a-InGaZnO (In:Ga:Zn = 1:4:1), O atom (bonded to 1 In and 2 Ga; 3.16 Å from the defect) at an O vacancy holding one H (charge +1; as H on metal; the missing O was bonded to 1 In, 1 Ga and 1 Zn; nearest metals Ga at 1.9 Å, In at 2.1 Å, Zn at 2.2 Å, Ga at 3.5 Å and Zn at 3.6 Å) / r²SCAN (remark: such values missed their lab check; a learned potential made the glass) / ¹⁷O C_Q 4.82 MHz / η (EFG) 0.28
amorphous indium-gallium oxide (1:5 In:Ga), O atom (bonded to 1 In and 2 Ga at 1.85 to 2.22 Å), quenched, defect-free, sample ID 8 / r²SCAN (remark: such values missed their lab check; a learned potential made the glass) / ¹⁷O C_Q -5.40 MHz / η (EFG) 0.52
a-InGaZnO (In:Ga:Zn = 2:1:3), O atom (bonded to 3 In and 1 Zn; 3.66 Å from the defect) at an O vacancy holding one H (charge -1; as H on metal; the missing O was bonded to 2 In, 1 Ga and 1 Zn; nearest metals In at 1.8 Å, In at 2.2 Å, Ga at 2.4 Å, Zn at 2.8 Å and Zn at 3.4 Å) / HSE06 on r²SCAN geometries (remark: such values missed their lab check; a learned potential made the glass; it may ionize in a larger cell; metals trap two of the electrons, and in HSE06 such forms are almost never as stable as charge +1; includes a lasting rearrangement of the glass) / ¹⁷O C_Q 2.69 MHz
amorphous gallium-zinc oxide (1:1 Ga:Zn), O atom (bonded to 2 Ga and 1 Zn; 3.48 Å from the defect) at interstitial H (charge -1; as a hydroxyl; nearest metals Zn at 2.4 Å, Zn at 2.5 Å, Ga at 2.6 Å, Ga at 2.7 Å and Zn at 2.7 Å) / HSE06 on r²SCAN geometries (remark: such values missed their lab check; a learned potential made the glass; metals trap two of the electrons; includes a lasting rearrangement of the glass) / ¹⁷O C_Q 5.77 MHz
a-InGaZnO (In:Ga:Zn = 3:2:1), O atom (neighbours Ga at 1.93 Å (which has 4 O), In at 2.04 Å (4 O), In at 2.22 Å (5 O), Zn at 2.23 Å (5 O); 2.28 Å from the defect) at an O vacancy holding one H (charge -1; as H on metal; the missing O was bonded to 1 In, 2 Ga and 1 Zn; nearest metals Ga at 1.8 Å, Ga at 2.2 Å, In at 2.5 Å, Ga at 3.0 Å and Zn at 3.2 Å) / r²SCAN (remark: such values missed their lab check; a learned potential made the glass; it may ionize in a larger cell; metals trap two of the electrons, and in HSE06 such forms are almost never as stable as charge +1; includes a lasting rearrangement of the glass) / ¹⁷O C_Q 3.37 MHz / η (EFG) 0.72
amorphous indium-zinc oxide (2:1 In:Zn), O atom (bonded to 4 In at 2.11 to 2.24 Å) (the higher in coupling of 2 such), quenched, defect-free, sample ID 7 / HSE06 on r²SCAN geometries (remark: such values missed their lab check; a learned potential made the glass) / ¹⁷O C_Q 3.62 MHz
amorphous indium-gallium oxide (1:2 In:Ga), O atom (bonded to 3 Ga; 3.59 Å from the defect) at interstitial H (charge +1; as a hydroxyl; nearest metals Ga at 2.5 Å, Ga at 2.6 Å, Ga at 2.8 Å, Ga at 2.9 Å and In at 3.1 Å) / LAK on r²SCAN geometries (remark: such values missed their lab check; a learned potential made the glass; includes a lasting rearrangement of the glass) / ¹⁷O C_Q 4.99 MHz
amorphous gallium-zinc oxide (5:1 Ga:Zn), O atom (bonded to 3 Ga at 1.83 to 1.97 Å), quenched, defect-free, sample ID 7 / HSE06 on r²SCAN geometries (remark: such values missed their lab check; a learned potential made the glass) / ¹⁷O C_Q 5.52 MHz